First-principles data

According to PW6B95-D3(BJ)//ωB97X-D3(BJ), the homogeneous gas-phase silylation step Zn(C₂H₅)₂ + SiH₄ → Zn(C₂H₅)(SiH₃) + C₂H₆ (remark: not checked against measurements) has a reaction enthalpy at 298 K of -53.8 kJ/mol.
According to ωB97M-V//PBE0-D3(BJ), the gas-phase reaction ZrCl3(NHtBu) → ZrCl3(NH2) + Me2C=CH2 (remark: not checked against measurements) has a reaction enthalpy at 298 K of 76.9 kJ/mol, a Gibbs energy of reaction at 298 K and 1 bar of 17 kJ/mol, a Gibbs energy of reaction at 500 K and 1 bar of -26 kJ/mol and a Gibbs energy of reaction at 700 K and 1 bar of -69 kJ/mol.
According to ωB97M-V//ωB97X-D3(BJ), the gas-phase protolysis Ir(acac)(cod) + HI → Ir(cod)I + Hacac (Hacac: acetylacetone (enol), acac: acetylacetonate, cod: 1,5-cyclooctadiene) (remark: this method missed its lab check on transition metals' reaction enthalpies) has a reaction enthalpy at 298 K of 46.7 kJ/mol, a Gibbs energy of reaction at 100 °C and 1 bar of 25.9 kJ/mol, a Gibbs energy of reaction at 200 °C and 1 bar of 20.4 kJ/mol, a Gibbs energy of reaction at 300 °C and 1 bar of 15.1 kJ/mol and a Gibbs energy of reaction at 400 °C and 1 bar of 9.9 kJ/mol.
At the CCSD(T)//PBE0-D3(BJ) level, the gas-phase reaction Bi(NEtMe)3 + NH3 → Bi(NH2)(NEtMe)2 + HNEtMe (remark: not checked against measurements) shows a reaction enthalpy at 298 K of 8.2 kJ/mol.
According to ωB97M-V//ωB97X-D3(BJ), the gas-phase protolysis IrCp(CO)2 + HCOOH → Ir(HCOO)(CO)2 + CpH (remark: this method missed its lab check on transition metals' reaction enthalpies) has a reaction enthalpy at 298 K of 66.6 kJ/mol, a Gibbs energy of reaction at 100 °C and 1 bar of 68.0 kJ/mol, a Gibbs energy of reaction at 200 °C and 1 bar of 68.1 kJ/mol, a Gibbs energy of reaction at 300 °C and 1 bar of 68.2 kJ/mol and a Gibbs energy of reaction at 400 °C and 1 bar of 68.3 kJ/mol.
At the r²SCAN-D4//ωB97X-D3(BJ) level, the bimolecular gas-phase exchange RhCl(PF₃)₂ + SiH₂Cl₂ → RhH(PF₃)₂ + SiHCl₃ (remark: not checked against measurements) shows a reaction enthalpy at 298 K of 11.2 kJ/mol.
At the r²SCAN-D4//ωB97X-D3(BJ) level, the gas-phase reaction CH3CH2SH + Si(CH3)(OSiH3)3 → CH4 + Si(OSiH3)3(SCH2CH3) (second reactant: a molecular model of a methyl; surface modeled: a low-k organosilicate) (remark: not checked against measurements) shows a reaction enthalpy at 298 K of -57.0 kJ/mol.
At the ωB97M-V//PBE0-D3(BJ) level, the gas-phase reaction RuO2 → RuO + O (remark: not checked against measurements; spin-orbit coupling is treated only roughly) shows a reaction enthalpy at 298 K of 514.5 kJ/mol.
According to ωB97M-V//PBE0-D3(BJ), the gas-phase reaction WO2Br → WO2 + Br (remark: not checked against measurements; spin-contaminated) has a reaction enthalpy at 298 K of 396.3 kJ/mol.
At the r²SCAN-D4//PBE0-D3(BJ) level, the gas-phase reaction Rh(EtCp)(cod) → Rh(cyclo[C(CH2)CHCHCHCH])(cod) + CH3 (cod: 1,5-cyclooctadiene) (remark: not checked against measurements) shows a reaction enthalpy at 298 K of 290.3 kJ/mol.
According to PW6B95-D3(BJ)//ωB97X-D3(BJ), the gas-phase silylation SiHCl3 + SiHCl3 → SiHCl2SiCl3 + HCl (remark: not checked against measurements) has a reaction enthalpy at 298 K of 95.4 kJ/mol.
According to r²SCAN-D4//PBE0-D3(BJ), the gas-phase reaction Al(dmap)I2 → Al(CH3N(CH2)CH3)I2 + CH3CHO (dmap: 1-dimethylamino-2-propoxide) (remark: not checked against measurements) has a reaction enthalpy at 298 K of 264.1 kJ/mol.